Simulation summary

Compound  Symmetry  Case  Functional  Remark  Result
hydroxylated wurtzite ZnO(0001), with 5.6 bridging OH per nm²  -  band of the Hf-O stretch of O bonded to Hf and Zn (one mode per cell) at the reacting site after the step O-H* + HfCl4 → O-HfCl3* + HCl, 1.1 nm² cell  rev-vdW-DF2  the slab has an unscreened polarization field; the product may have lower forms  average length of the stretching bonds 1.865 Å
bare (100)-oriented copper surface  -  Xe atom (bonded to Cu of the surface) of reacted XeF2 (split into Xe (on Cu) and 2 × F (on Cu)), surface coverage 0.99 nm⁻²  PBEsol ΔSCF on r2SCAN+rVV10 geometries  not checked against measurements; other products may be lower  Xe 3d5/2 BE shift from Xe with 2 bonded F neighbors in XeF<sub>2</sub> vapor (WF of the adsorbate-free surface added) -4.77 eV
amorphous In-Ga-Zn oxide (In:Ga:Zn = 3:2:1)  -  O atom (bonded to 1 In, 1 Ga and 2 Zn; to 1 Ga and 2 Zn without the defect; 3.84 Å from the defect) at interstitial H (charge +1; as a hydroxyl; nearest metals Ga at 2.4 Å, Zn at 2.4 Å, Zn at 2.6 Å, In at 2.6 Å and In at 2.7 Å)  HSE06 on r2SCAN geometries  such values missed their lab check; a learned potential made the glass  ¹⁷O C_Q -4.04 MHz
gas-phase ligand exchange between ZrCl<sub>4</sub> and Ga(CH<sub>3</sub>)<sub>3</sub> to form Zr(CH<sub>3</sub>)Cl<sub>3</sub> and Ga(CH<sub>3</sub>)<sub>2</sub>Cl  -  -  ωB97X-D3(BJ)  -  length of the new zirconium–carbon bond in the first reaction product 2.17 Å; Mayer bond order of the new Zr-C bond in the first product 1.09; Zr Hirshfeld charge (first product) 0.66 e; Ga–Cl internuclear separation for the new bond in the second-listed product 2.17 Å; Ga–Cl Mayer bond order in the second product (new bond) 1.04; partial atomic charge of gallium in the second product (Hirshfeld method) 0.53 e
a shorted capacitor of polar (Pca21) ZrO2 (001) between Ti-ended TiN(111) electrodes  -  8 cation planes thick, rock-salt TiN strained to fit the film, abrupt single-domain model, polarization counted from cubic fluorite, with 1/2 O added and 1/2 H added for each outermost cation at its top interface, polarized toward the top interface, planes counted from the interface that the polarization points away from  r2SCAN+rVV10  not checked against measurements  out-of-plane component of the cation–anion relative polar displacement for cation layer 2 0.26 Å; out-of-plane component of the cation–anion relative polar displacement for cation layer 3 0.27 Å; out-of-plane component of the cation–anion relative polar displacement for cation layer 4 0.28 Å; out-of-plane component of the cation–anion relative polar displacement for cation layer 5 0.28 Å; out-of-plane component of the cation–anion relative polar displacement for cation layer 6 0.28 Å; out-of-plane component of the cation–anion relative polar displacement for cation layer 7 0.28 Å
a-InZnO (In:Zn = 2:1)  -  Zn atom (with a share of the trapped electrons; neighbours O at 2.01, 2.04 and 2.09 Å; nearest metal In at 2.84 Å; 1.75 Å from the defect) at an O vacancy holding one H (charge -1; as H on metal; the missing O was bonded to 2 In and 2 Zn; nearest metals Zn at 1.8 Å, In at 1.8 Å, Zn at 2.3 Å, In at 2.3 Å and Zn at 3.3 Å)  r2SCAN meta-GGA  such values missed their lab check; a learned potential made the glass; the structure isn't a minimum in HSE06; it may ionize in a larger cell; metals trap two of the electrons, and in HSE06 such forms are almost never as stable as charge +1  ⁶⁷Zn NQCC (C_Q) 22.9 MHz; EFG tensor asymmetry 0.68
aminated (001) surface of monoclinic HfO<sub>2</sub> with 3.8 bridging NH<sub>2</sub> and 3.8 bridging OH groups per nm²  -  N atom (in C8H25N4Sn; bonded to H, 2 C and Sn; donating an H bond to O) of reacted Sn(NMe2)4 (turned into C8H25N4Sn (with H from the slab, on Hf and N)), surface coverage 0.95 nm⁻²  PBEsol ΔSCF on r2SCAN+rVV10 geometries  not checked against measurements; the surface is metastable, as it has a lower form; other products may be lower  N 1s core-level shift relative to N bonded to 2 C and Sn in gas-phase Sn(NMe2)4 0.80 eV
amorphous In-Ga-Zn oxide (In:Ga:Zn = 1:3:2)  -  O atom (bonded to 2 Ga and 1 Zn; 3.93 Å from the defect) at an O vacancy holding one H (charge -1; as H on metal; the missing O was bonded to 2 Ga and 1 Zn; nearest metals Ga at 1.6 Å, Zn at 1.7 Å, Ga at 1.9 Å, Ga at 2.9 Å and Zn at 3.4 Å)  r2SCAN meta-GGA  not checked against measurements; a learned potential made the glass; it may ionize in a larger cell; metals trap two of the electrons, and in HSE06 such forms are almost never as stable as charge +1; without the cell's charged background, about 0.2 eV higher per unit of positive charge; with the core hole its sign may differ  initial-state ΔBE(O 1s) vs. the O mean in the defect-free film 0.49 eV; initial-state chemical shift of the O 1s XPS binding energy from the same atom's defect-free value 0.00 eV
cubic Al<sub>2</sub>Pt  Fm-3m  fluorite structure, [111] tension superimposed on a constant hydrostatic tension of 2 GPa, other stress components relaxed, stress and strain relative to the hydrostatic state  r2SCAN meta-GGA  -  strain enthalpy at 15% tensile strain 121.2 meV per atom
wurtzite AlN  P63mc  Os on Al's site, charge +3, spin 1, about C3v symmetry, nucleus: N with 4 Al at 1.87 to 1.98 Å, 2.91 Å from the atom with the most spin  HSE06 hybrid DFT  -  ¹⁴N isotropic hyperfine coupling constant -1.04 MHz; ¹⁴N anisotropic hyperfine constant b (A∥ = a + 2b) -0.01 MHz; ¹⁴N NQCC 0.69 MHz; asymmetry parameter of the electric-field-gradient (EFG) tensor 0.00; atomic spin population (Voronoi partitioning) -0.008 electrons; s-orbital spin population in the atom's PAW sphere -0.001 electrons
α-Al<sub>2</sub>O<sub>3</sub>  -  substitutional silver on the aluminum site (Ag<sub>Al</sub>), μ<sub>tot</sub>(q = +1) = 1 μB, μ<sub>tot</sub>(q = 0) = 2 μB  DD-r2SCAN  -  generalized coordinate change ΔQ, charge states +1/0 1.36 amu^½ Å; maximum atomic displacement between charge states +1 and 0 0.11 Å
the reaction Rh(MeCp)(chd)* → Rh(MeCp)* + chd* on Rh(111) precovered with 7.6 CO per nm²  -  1.57 nm² cell, chd: 1,3-cyclohexadiene  harmonic transition-state theory on optB88-vdW//rev-vdW-DF2  the same calculation in rev-vdW-DF2 missed its lab check on clean surfaces' barriers; the barrier may be too high, as the path starts above the reactants' lowest state; may be too fast, as any rise to the separated fragments isn't counted  200 °C forward rate constant, log10(k/s⁻¹) 0.5; 300 °C forward rate constant, log10(k/s⁻¹) 2.5; 400 °C forward rate constant, log10(k/s⁻¹) 4.0
InAl3As4  P-43m  Ni on In's site, an ordered alloy  r2SCAN meta-GGA  -  number of unpaired electrons in the 0 charge state 3; number of unpaired electrons in the -1 charge state 2; number of unpaired electrons in the -2 charge state 1; Ni local moment for q = 0 (PAW sphere) 1.35 μB; Ni local moment for q = -1 (PAW sphere) 1.26 μB; Ni local moment for q = -2 (PAW sphere) 0.80 μB
Ir(C2H4)2(acac) adsorbed on Ir(211) precovered with 7.7 O per nm²  -  1.82 nm² cell, acac: acetylacetonate  optB88-vdW//rev-vdW-DF2  the same calculation in rev-vdW-DF2 missed its lab check on clean surfaces; it may split as it lands  E<sub>ads</sub> − E<sub>ads</sub>(clean surface), positive if weaker 0.67 eV
a-GaZnO (Ga:Zn = 1:1)  -  Zn atom (bonded to 4 O at 1.88 to 2.12 Å), pristine, quenched model 8  LAK on r2SCAN geometries  such values missed their lab check; a learned potential made the glass  ⁶⁷Zn NQCC (C_Q) -26.0 MHz
Ru substituting for Ti at the coincidence interface of C54 TiSi2(001) with Ru(0001)  -  one solute atom per 0.79 nm², matched at 1:3 surface cells, rotated by 29.9°, Ru strained by 2% and 1.4%, with a the shortest axis and c the longest  r2SCAN meta-GGA  this method missed its lab check; an idealized interface, with no sites tried inside the Ru; the conductor would break within itself first  Rice-Wang change in work of separation per solute atom, solute on the TiSi<sub>2</sub> fracture surface (negative if embrittling) -0.26 eV; change in interfacial work of separation ΔW<sub>sep</sub> per area, solute on the TiSi<sub>2</sub> side after fracture -0.05 J m⁻²
near-interfacial Fe_i defect in the SiO<sub>2</sub>-on-Si(001) structure (model #2)  -  1.5 Å deep in the Si from interface 1, bonds to 4 O at charge +2 vs. 6 Si at charge -2  TASK  one site in one model; includes a wider rearrangement of the stack; the defect moves or rebonds away from this site; a charge may be bound only by the small cell  U_eff = E(q+1) + E(q−1) − 2E(q) at q = 0 1.35 eV
amorphous phase of In-Ga-Zn-O with 1:1:2 cation stoichiometry  -  O atom (bonded to 1 In and 3 Zn; 3.17 Å from the defect) at an O vacancy holding one H (charge -1; as H on metal; the missing O was bonded to 1 In, 1 Ga and 2 Zn; nearest metals In at 1.7 Å, Zn at 2.1 Å, Zn at 2.2 Å, Ga at 2.6 Å and Ga at 3.5 Å)  r2SCAN meta-GGA  not checked against measurements; a learned potential made the glass; metals trap two of the electrons, and in HSE06 such forms are almost never as stable as charge +1; without the cell's charged background, about 0.2 eV higher per unit of positive charge; with the core hole its sign may differ  initial-state ΔBE(O 1s) vs. the O mean in the defect-free film -0.16 eV; initial-state chemical shift of the O 1s XPS binding energy from the same atom's defect-free value 0.29 eV
rhombohedral Bi<sub>2</sub>Te<sub>3</sub>  -  substitutional molybdenum on the bismuth site (Mo<sub>Bi</sub>), optimal growth conditions for doping, Mo at -0.2 eV and Bi at -0.14 eV on a chemical-potential scale where the pure elements are 0  r2SCAN+rVV10 with HSE06 band edges  not checked against measurements  E<sub>f</sub>(q = +3, E<sub>F</sub> = E<sub>VBM</sub>) 1.21 eV; E<sub>f</sub>(q = 0, E<sub>F</sub> = E<sub>VBM</sub>) 1.00 eV; defect formation energy at mid-gap 1.00 eV
Sc in place of one Ti atom 4.5 Å below the Ti(0001) surface  -  -  rev-vdW-DF2  this method missed its lab check on pure metals; magnetic, but relaxed without spin  Sc_Ti defect formation energy with chemical potentials from solid Sc and solid Ti 0.20 eV
α-cristobalite SiO<sub>2</sub>(101) at a hydroxyl coverage of 4.9 nm⁻² (one OH per silanol Si)  -  reaction O-TaCl4* + H2 → O-TaHCl3* + HCl (co-reactant's ligand exchange; following O-H* + TaCl5 → O-TaCl4* + HCl; the grafted Ta is bonded to one O and one OH of the surface), 1.63 nm² surface cell  r2SCAN+rVV10  so low a frequency is only rough  lower bound on the imaginary barrier frequency ω‡ 83 cm^-1
cleavage of CH<sub>3</sub>CH<sub>2</sub>OH* into CH<sub>3</sub>CHOH* and H* on the (0001) face of ruthenium predosed with 3.1 Me-amd per square nanometre  -  1.59 nm² cell, Me-amd: N,N'-dimethylacetamidinate  rev-vdW-DF2  -  d<sub>TS</sub>(C-H), breaking bond 1.54 Å; imaginary frequency of the transition state (magnitude, rigid slab) 952 cm^-1; transition-state net Bader charge of the adsorbate -0.26 e; zero-point energy correction to the forward activation energy -0.18 eV
4H-SiC  P63mc  B on Si's site next to Be on Si's site, in its lowest form at each charge  HSE06 hybrid DFT  the pair may not be bound; not checked against measurements  Fermi level above E<sub>V</sub> at which the stable charge state changes between -1 and -2, for a hydrostatic volume change of -1.5% 1.261 eV; Fermi level above E<sub>V</sub> at which the stable charge state changes between -1 and -2, for a hydrostatic volume change of +1.5% 1.270 eV; Fermi level above E<sub>V</sub> at which the stable charge state changes between -1 and -2, with -2% biaxial strain in the (001) plane 1.217 eV; Fermi level above E<sub>V</sub> at which the stable charge state changes between -1 and -2, with +2% biaxial strain in the (001) plane 1.152 eV; defect level E(-1/-2) − E<sub>v</sub> in the most stable orientation, uniaxially stressed along [100] to -1% strain 1.234 eV; defect level E(-1/-2) − E<sub>v</sub> in the most stable orientation, uniaxially stressed along [100] to +1% strain 1.253 eV
SiMe3Cl adsorbed on bare WC(0001), ending in W  -  undissociated, 1.14 molecules/nm²  rev-vdW-DF2  the same calculation in r2SCAN+rVV10 missed its lab check; at best metastable, as a reacted form is lower in r2SCAN+rVV10  adsorbate binding energy E<sub>b</sub> (more negative = stronger binding) -0.68 eV